Calculated properties

| Formula | Case | Theory | Remark | Result |
|---|---|---|---|---|
| amorphous Ga-Zn mixed oxide with a molar Ga-to-Zn ratio of 1:5 | O atom (bonded to 1 Ga and 2 Zn at 1.82 to 1.95 Å), defect-free quenched configuration #5 | DFT-r2SCAN | such values missed their lab check; a learned potential made the glass | quadrupole coupling C_Q of ¹⁷O 4.24 MHz; field-gradient asymmetry η 0.71 |
| amorphous Ga-Zn mixed oxide with a molar Ga-to-Zn ratio of 1:1 | O atom (bonded to 2 Ga and 1 Zn; 2.97 Å from the defect) at an O vacancy (charge +2; the missing O was bonded to 1 Ga and 2 Zn; nearest metals Ga at 2.3 Å, Zn at 2.4 Å, Zn at 2.9 Å, Ga at 2.9 Å and Ga at 3.1 Å) | HSE06 on r2SCAN geometries | such values missed their lab check; a learned potential made the glass | quadrupole coupling C_Q of ¹⁷O 5.59 MHz |
| amorphous In-Zn mixed oxide with a molar In-to-Zn ratio of 2:1 | O atom (bonded to 2 In and 2 Zn; 2.72 Å from the defect) at an O vacancy holding two H (charge +2; as one H on metal and a hydroxyl; the missing O was bonded to 4 In; nearest metals In at 1.9 Å, In at 2.4 Å, In at 2.5 Å, In at 2.9 Å and Zn at 3.5 Å) | DFT-r2SCAN | such values missed their lab check; a learned potential made the glass | quadrupole coupling C_Q of ¹⁷O 3.99 MHz; field-gradient asymmetry η 0.78 |
| amorphous Ga-Zn mixed oxide with a molar Ga-to-Zn ratio of 5:1 | O atom (bonded to 2 Ga and 2 Zn at 1.84 to 2.11 Å), defect-free quenched configuration #8 | HSE06 on r2SCAN geometries | such values missed their lab check; a learned potential made the glass | quadrupole coupling C_Q of ¹⁷O 2.58 MHz |
| amorphous In-Ga-Zn oxide (In:Ga:Zn = 2:3:1) | O atom (bonded to 2 Ga and 1 Zn; 3.46 Å from the defect) at interstitial H (charge -1; as a hydroxyl; nearest metals Zn at 2.3 Å, Zn at 2.4 Å, Ga at 2.5 Å, Ga at 2.6 Å and Zn at 2.7 Å) | LAK on r2SCAN geometries | such values missed their lab check; a learned potential made the glass; metals trap two of the electrons, and in HSE06 such forms are almost never as stable as charge +1 | quadrupole coupling C_Q of ¹⁷O 5.82 MHz |
| amorphous In-Zn mixed oxide with a molar In-to-Zn ratio of 5:1 | O atom (bonded to 4 In; 3.78 Å from the defect) at interstitial H (charge -1; as a hydroxyl; nearest metals In at 2.4 Å, In at 2.7 Å, In at 2.8 Å, In at 2.8 Å and Zn at 3.2 Å) | DFT-r2SCAN | such values missed their lab check; a learned potential made the glass; it may ionize in a larger cell; metals trap two of the electrons, and in HSE06 such forms are almost never as stable as charge +1; includes a lasting rearrangement of the glass | quadrupole coupling C_Q of ¹⁷O 2.11 MHz; field-gradient asymmetry η 0.73 |
| amorphous In-Ga-Zn oxide (In:Ga:Zn = 1:4:1) | O atom (bonded to 1 In and 2 Ga; 3.73 Å from the defect) at interstitial H (charge +1; as a hydroxyl; nearest metals Ga at 2.4 Å, Zn at 2.5 Å, In at 2.6 Å, In at 2.8 Å and Zn at 3.4 Å) | LAK on r2SCAN geometries | such values missed their lab check; a learned potential made the glass | quadrupole coupling C_Q of ¹⁷O 3.94 MHz |
| amorphous In-Ga mixed oxide with a molar In-to-Ga ratio of 3:1 | O atom (bonded to 2 In and 1 Ga; to 4 In without the defect; 2.30 Å from the defect) at an O vacancy with one H 2.3 Å away (charge -1; as H on metal; the missing O was bonded to 4 In; the metals nearest to the vacant site are Ga at 1.6 Å, In at 2.2 Å, In at 2.3 Å, In at 2.6 Å and In at 3.7 Å) | DFT-r2SCAN | such values missed their lab check; a learned potential made the glass; it may ionize in a larger cell; metals trap two of the electrons, and in HSE06 such forms are almost never as stable as charge +1 | quadrupole coupling C_Q of ¹⁷O 3.06 MHz; field-gradient asymmetry η 0.29 |